Simulation summary

When substitutional manganese on the tantalum site (MnTa) in trigonal Ta₂Nb₄C₃ [P-3m1] (12.5% Mn) is calculated with PBE, the lattice constant a is 3.121 Å, the lattice constant c is 14.88 Å, the mean distance from the doped site to its 3 nearest neighbours is 2.089 Å and the change in volume per atom is -1.038 %.

When substitutional iron on the aluminum site (FeAl) in trigonal ordered In₀.₅Al₀.₂₅Ga₀.₂₅S₀.₂₅Se₀.₇₅ [P3m1] (1 in 4) is calculated with PBE+D3(BJ), the lattice constant a is 3.858 Å, the lattice constant c is 15.99 Å, the mean distance from the doped site to its 4 nearest neighbours is 2.390 Å and the change in volume per atom is -1.093 %.

When Cd substituting for In (site 2 of 6) in In6As5Sb [P3m1] (5.56% Cd) is calculated with r2SCAN, the lattice constant a is 4.348 Å, the lattice constant c is 21.59 Å, the mean distance from the doped site to its 4 nearest neighbours is 2.654 Å and the change in volume per atom is -0.514 %.

When hexagonal NbWSe₄ [P-6m2] is calculated with r²SCAN+rVV10, the lattice constant a is 3.381 Å and the lattice constant c is 12.99 Å.

We ran PBEsol on Sn substituting for Nb in TaNb3N4 [P-6m2] (1 in 9) and found that its lattice constant a is 5.883 Å, its lattice constant c is 2.894 Å, its mean distance from the doped site to its 6 nearest neighbours is 2.381 Å and its change in volume per atom is 1.901 %.

When substitutional tin on the antimony site (SnSb) in tetragonal ordered GaP₀.₅Sb₀.₅ [P-4m2] (25% Sn) is calculated with PBE, the lattice constant a is 4.078 Å, the lattice constant c is 6.045 Å, the mean distance from the doped site to its 4 nearest neighbours is 2.620 Å and the change in volume per atom is -0.148 %.

When substitutional zinc on the gallium site (ZnGa) in rhombohedral ordered Al₁.₅Ga₀.₅O₃ [R3] (1 in 4) is calculated with PBEsol, the lattice constant a is 4.837 Å, the lattice constant c is 13.14 Å, the mean distance from the doped site to its 6 nearest neighbours is 2.059 Å and the change in volume per atom is 0.396 %.

When substitutional silicon on the aluminum site (SiAl) in monoclinic Ga₄Al₂P₅N [C2] (1 in 6) is calculated with r2SCAN, the lattice constant a is 5.312 Å, the lattice constant b is 15.68 Å, the lattice constant c is 5.293 Å, the mean distance from the doped site to its nearest neighbour is 1.825 Å and the change in volume per atom is -0.211 %.

When substitutional lanthanum on the yttrium site (LaY) in trigonal YBr [P-3m1] (5.56% La) is calculated with r²SCAN+D3(BJ) (remark: doubtful: the cells may differ in a second way, such as a distortion that only some of them made, so their differences needn't come from the stated change), the lattice constant a is 3.778 Å, the mean distance from the doped site to its 3 nearest neighbours is 3.082 Å and the change in volume per atom is 1.104 %.

We ran PBEsol on Si substituting for C (site 1 of 2) in HfMoC [P31m] (1 in 9) and found that its lattice constant a is 5.513 Å, its lattice constant c is 4.860 Å, its mean distance from the doped site to its 6 nearest neighbours is 2.614 Å and its change in volume per atom is 3.548 %.

We ran PBEsol on a (010)-cut slab of TaTiSi₂ (about 10 Å thick (on the ordered crystal's own axes)) and found that its lattice constant a is 3.688 Å, its lattice constant b is 6.420 Å, its mean distance to the nearest neighbour is 2.460 Å and its height between the outermost atoms is 9.114 Å.

When substitutional chlorine on the sulfur site (Cl_{S}) (site 4 of 7) in monoclinic ordered WVS₃.₅Se₀.₅ [Pm] (7.14% Cl) is calculated with PBE+D3(BJ), the lattice constant a is 5.488 Å, the lattice constant b is 3.163 Å, the lattice constant c is 11.94 Å, the mean distance from the doped site to its 3 nearest neighbours is 2.417 Å and the change in volume per atom is 0.016 %.

When Ga substituting for Si (site 2 of 3) in TaSi3C4 [P3m1] (1 in 12) is calculated with PBE, the lattice constant a is 3.187 Å, the lattice constant c is 10.60 Å, the mean distance from the doped site to its 4 nearest neighbours is 2.033 Å and the change in volume per atom is 1.254 %.

We ran PBEsol on substitutional aluminum on the scandium site (AlSc) in tetragonal MgSc₂S₄ [I4₁/amd] (1 in 8) and found that its lattice constant a is 7.456 Å, its lattice constant c is 10.51 Å, its mean distance from the doped site to its 6 nearest neighbours is 2.438 Å and its change in volume per atom is -1.426 %.

When Ti substituting for Sn (next to 6 S) in Sn2S3Se [P3m1] (under +1% of biaxial strain in the (0001) plane, 1 in 8) is calculated with PBE+D3(BJ), the lattice constant a is 3.746 Å, the lattice constant c is 11.52 Å, the mean distance from the doped site to its 6 nearest neighbours is 2.511 Å and the change in volume per atom is -1.089 %.

When substitutional sulfur on the nitrogen site (SN) (next to 5 Nb and 1 Ta) in orthorhombic TaNb₂N₃ [Pmn2₁] (8.33% S) is calculated with r2SCAN, the lattice constant a is 2.983 Å, the lattice constant b is 8.744 Å, the lattice constant c is 5.168 Å, the mean distance from the doped site to its 6 nearest neighbours is 2.343 Å and the change in volume per atom is 3.564 %.